| compound | case | theory | remark | result |
|---|---|---|---|---|
| initially bare Al(111), after adsorbing 10.9 S per nm² | reaction H2S(g) → S(surface) + H2(g), 0.83 nm² cell | rev-vdW-DF2//r2SCAN+rVV10 | r2SCAN+rVV10 missed its lab check; a rebuilt layer, which a real surface needn't reach | mean reaction energy (from zero up to this coverage) -1.78 eV |
| clean Cu(111) surface after uptake of 27.3 O atoms/nm² | reaction 1/2 O2(g) → O(surface), 0.66 nm² cell | rev-vdW-DF2//r2SCAN+rVV10 | r2SCAN+rVV10 missed its lab check; a rebuilt layer, which a real surface needn't reach; its electronic state is in doubt | mean reaction energy (from zero up to this coverage) -1.34 eV; mean reaction energy (from 18.2 per nm² up to this coverage) -1.27 eV |
| formerly bare MgO(100) after exchanging 5.7 O per nm² for F at 2 F per O | reaction O(surface) + F2(g) → 2 F(surface) + 1/2 O2(g), 1.41 nm² cell | HSE06//r2SCAN+rVV10 | not checked against measurements; a rebuilt layer, which a real surface needn't reach | mean reaction energy (from zero up to this coverage) -5.43 eV |
| Br-substituted bixbyite In2O3(111) (initially bare, 6.8 O nm⁻² replaced, 2 Br for each) | reaction O(surface) + 2 HBr(g) → 2 Br(surface) + H2O(g), 1.78 nm² cell | HSE06//r2SCAN+rVV10 | not checked against measurements; a rebuilt layer, which a real surface needn't reach | mean reaction energy (from zero up to this coverage) -1.68 eV; mean reaction energy (from 5.1 per nm² up to this coverage) -0.98 eV |
| rutile SnO2 with 3.1 substitutions per nm² (2 Cl for one O) on its originally clean (110) facet | reaction O(surface) + Cl2(g) → 2 Cl(surface) + 1/2 O2(g), 1.29 nm² cell | r2SCAN+rVV10 | not checked against measurements; sensitive to the slab's thickness | mean reaction energy (from zero up to this coverage) -1.53 eV |
| F-doped monolayer MoS2, F substituting for S at 5.7 nm⁻² | reaction S(surface) + HF(g) + 1/2 H2(g) → F(surface) + H2S(g), 1.40 nm² cell | r2SCAN+rVV10 | not checked against measurements; a rebuilt layer, which a real surface needn't reach | mean reaction energy (from zero up to this coverage) 1.51 eV; mean reaction energy (from 2.9 per nm² up to this coverage) 1.05 eV |
| rearranged form of fluorinated β-Ga2O3(010), with terminal F and bridging F, after replacing 2.9 O per nm² by 2 F each | reaction O(surface) + 2 HF(g) → 2 F(surface) + H2O(g), 1.37 nm² cell | RPBE//r2SCAN+rVV10 | not checked against measurements; a rebuilt layer, which a real surface needn't reach | mean reaction energy (from zero up to this coverage) -0.70 eV; mean reaction energy (from 2.2 per nm² up to this coverage) -0.76 eV |
| clean Ni(100) surface after uptake of 4.2 N atoms/nm² | reaction N(g) → N(surface), 0.96 nm² cell | r2SCAN+rVV10 | this method missed its lab check; its electronic state is in doubt | mean reaction energy (from zero up to this coverage) -5.98 eV |